First-principles data

hybrid DFT (HSE06) run on CdZn5S4Te2 (space group P3m1) finished: theoretical band gap = 1.11 eV
HISS+SOC run on Be3ZnSeTe3 (space group Pm) finished: theoretical band gap = 2.32 eV
optB88-vdW run on In4P2BiSb (space group P3m1) finished: theoretical band gap = 0.00 eV
HSEsol+SOC run on Sr5Mg (space group P-6m2) finished: theoretical band gap = 0.00 eV
HSE06+D3(BJ) run on Cl (space group Fmmm), at 2 GPa finished: theoretical band gap = 2.41 eV
DFT (r2SCAN) run on SnHfO3 (space group P21/m), on the lattice of PbHfO3 finished: theoretical band gap = 2.32 eV
hybrid DFT (HSE06) run on NiGa2Se4 (space group I-42m) (remark: doubtful) finished: theoretical band gap = 1.61 eV
CAM-B3LYP run on KCaP (space group P-62m) finished: theoretical band gap = 3.91 eV
PBEsol+D3(BJ) run on ordered In0.2Ga0.2Al0.6Sb (space group Imm2) finished: theoretical band gap = 0.59 eV
r2SCAN+SOC run on ordered Hg0.2Zn0.8S0.2Se0.8 (space group R3m), (10-10) plane strained biaxially by +0.5% finished: theoretical band gap = 0.55 eV
HSEsol+SOC run on RbLuRuH6 (space group F-43m) finished: theoretical band gap = 3.32 eV
hybrid DFT (HSE06) run on GaAl2BAs4 (space group R3m), at the lattice parameters of GaAl2BP4 finished: theoretical band gap = 1.40 eV
rev-vdW-DF2 run on L11 PtCu (space group R-3m) finished: theoretical band gap = 0.00 eV
sX-LDA run on Ca2OsO6 (space group P-3) finished: theoretical band gap = 1.30 eV
hybrid DFT (HSE06) run on Ag3GaP2O8 (space group C2/m) finished: theoretical band gap = 3.19 eV
HSE03 run on Cr4Pd (space group Fmmm) finished: theoretical band gap = 0.00 eV
DFT (PBEsol) run on PbSnTe2 (space group R3m), -1.2% [1-100] uniaxial strain finished: theoretical band gap = 0.00 eV
DD-PBE0 run on SrMoO4 (strontium molybdate) (space group C2/c) finished: theoretical band gap = 5.32 eV
DFT (r2SCAN) run on Hf3SiC (space group Cmcm) finished: theoretical band gap = 0.00 eV
DD-r2SCANH run on GeSi5C6 (space group R3) finished: theoretical band gap = 3.54 eV
hybrid DFT (HSE06) run on KLiGeF6 (space group P312) finished: theoretical band gap = 8.86 eV
DFT (r2SCAN) run on Zr5MoC2N4 (space group P-6m2) finished: theoretical band gap = 0.00 eV
DD-RSH-CAM run on KSc2NbO6 (space group C2/m), at the lattice parameters of KY2NbO6 finished: theoretical band gap = 6.24 eV
hybrid DFT (HSE06) run on Ba2Sb (space group I4/mmm), -1.5% [110] uniaxial strain finished: theoretical band gap = 0.00 eV